Within SevenNet-0 (machine-learned potential), Au8Ag3In2 [Cmmm] is found to have a modulus of rigidity (Hill average) of 14.46 GPa, a Hill Young's modulus EH of 41.00 GPa, a ν (Hill average) of 0.418, a polycrystalline P-wave velocity of 2.818 km/s, a S-wave velocity of the polycrystalline material of 1.058 km/s and a Debye temperature from elastic constants of 129.4 K.
A neutral Sc interstitial in ScPd5S [P4/mmm] (28-atom cell) was studied in MS-B86bl, where its average DOS within approximately ±0.4 eV of the Fermi level equals 0.383 states/eV per atom.
The (11-20) facet of PtPd₃ [P-6m2] (5.5-Å-thick slab) was studied in r²SCAN+D3(BJ)+SOC, where its work function Φ equals 5.15 eV.
Ti8Ta4Co3Ni [I4/mmm] was studied in DFT-PBEsol, where its E_f equals -0.20 eV/atom.
Cd₃Zn₃TeS₃Se₂ [Cm] was studied in Stillinger-Weber (force field), where its bulk modulus K equals 68 GPa.
A neutral Ir vacancy defect (Vac_Ir) (site 1 of 2) in WFeIr₆ [P4/mmm] (32-atom supercell, referenced to the pure elements) was studied in DFT-PBEsol, where its E_form equals 2.98 eV.
Within DFT-PBEsol, the (100) facet of Pd₃In [Pmmn] (6.9-Å-thick slab) is found to have a γ_surf of 1.42 J/m2.
LaGaAl₃ [I4mm] was studied in DFT-PBEsol, where its average DOS within approximately ±0.4 eV of the Fermi level equals 0.462 states/eV per atom.
ZrTi₃C₂S₂ [P3m1] was studied in DFT-r2SCAN, where its average DOS within approximately ±0.2 eV of the Fermi level equals 0.253 states/eV per atom, its modulus of rigidity (Hill average) equals 134.5 GPa, its Hill Young's modulus EH equals 323.6 GPa, its single-crystal elastic constant C11 equals 336.7 GPa, its single-crystal elastic constant C12 equals 90.65 GPa and its single-crystal elastic constant C13 equals 104.5 GPa.
Within DFT-HSE06, a substitutional Pt impurity at the Zr site (Pt_Zr) in 1T-ZrTe₂ (1 out of 9) (remark: doubtful) is found to have an average DOS within approximately ±0.4 eV of the Fermi level of 0.175 states/eV per atom.
Within DFT-r2SCAN, the (100) facet of BaMn₂Ge₂ [I4/mmm] (6.0-Å-thick slab) is found to have a work function Φ of 3.28 eV.
The (010) facet of Ga₄N₂PAs [Cm] (7.1-Å-thick slab) was studied in DFT-HSE06, where its ionization potential equals 5.54 eV.
Ag₁₂In₃Au [Im-3m] was studied in DFT-PBEsol, where its average volume per atom equals 17.4 Å³/atom.
Ti₅Si₃O [P6₃/mcm] was studied in DFT-r2SCAN, where its E_f equals -1.32 eV/atom.
Within DFT-r2SCAN, BaPdCuGa₂ [Cmme] is found to have a unit-cell parameter a of 6.185 Å, a b of 6.234 Å and a unit-cell parameter c of 10.97 Å.
Within DFT-r2SCAN, a substitutional As impurity at the S site (As_S) in HgIn₄P₄S [R3m] (1 out of 4) is found to have a ΔE_sub of 1.65 eV.